Simulation summary

praseodymium monosilicide (Pnma)
functional: r2SCAN
Vzz at the Si nucleus: -2.93 ×10²¹ V/m²
Si quadrupolar asymmetry parameter ηQ: 0.67

C11H17N3O3 (Pc)
functional: r2SCAN+rVV10
bulk modulus B: 15 GPa

CaIrSiO6 (P-31c)
functional: r2SCAN
hole effective mass mh* in the (001) plane: 4.5 m0
hole effective mass along the c axis: 4.5 m0

Ti₄VBi₂ (I4/mcm)
functional: r2SCAN
Vzz at the Ti nucleus: 1.64 ×10²¹ V/m²
Ti quadrupolar asymmetry parameter ηQ: 0.31
unsigned quadrupole coupling constant (QCC) of Ti: 9.81 MHz
maximum titanium nuclear quadrupole resonance (NQR) frequency: 2.08 MHz
Vzz at the V nucleus: -1.88 ×10²¹ V/m²
V quadrupolar asymmetry parameter ηQ: 0.00

Y₄Ir₃Ga (Pmm2)
functional: r2SCAN
Vzz at the Ga nucleus: 8.28 ×10²¹ V/m²
Ga quadrupolar asymmetry parameter ηQ: 0.55
unsigned quadrupole coupling constant (QCC) of Ga: 34.3 MHz
maximum gallium nuclear quadrupole resonance (NQR) frequency: 18.0 MHz

Mg2RhAu3 (Pm)
functional: r2SCAN
shortest Mg–Au bond length: 2.74 Å
shortest Mg–Rh bond length: 2.78 Å
shortest Rh–Au bond length: 2.81 Å

CsK₂Sc(PO₄)₂ (P-3m1)
functional: r2SCAN
unsigned quadrupole coupling constant (QCC) of K: 0.446 MHz
maximum potassium nuclear quadrupole resonance (NQR) frequency: 0.223 MHz
Vzz at the Sc nucleus: 1.45 ×10²¹ V/m²
Sc quadrupolar asymmetry parameter ηQ: 0.00
unsigned quadrupole coupling constant (QCC) of Sc: 7.73 MHz
maximum scandium nuclear quadrupole resonance (NQR) frequency: 1.66 MHz

La₄BiTeS₂ (Imma)
functional: r2SCAN+rVV10
occupied S 3p band centre relative to EF: -4.66 eV

CoCu₂Al₃ (P4/mmm)
functional: r2SCAN
ρ × λ (worst axis): 19.6 ×10⁻¹⁶ Ω m²
spin polarization of the current: 29 %

YbPtGe (Pnma)
functional: r2SCAN
real part of the relative permittivity at 633 nm: 0.07
imaginary relative permittivity (2nk) at 633 nm: 12

YCu₉Sn₂ (P4/mbm)
functional: r2SCAN
spectral width of the indefinite-permittivity range: 0.00 eV
mean imaginary part of the interband dielectric function from 800 to 2500 nm: 61

Ca₂PtAlO₆ (P2₁/c)
functional: r2SCAN
unscreened Drude plasma frequency ħω_p: 1.80 eV
lowest plasmon energy ħω_pl: 1.06 eV
optical transparency window width ΔE above the plasmon: 0.19 eV
solar absorptance αs (opaque): 78 %
visible light transmittance of a 10 nm film: 92 %
spectral width of the indefinite-permittivity range: 0.00 eV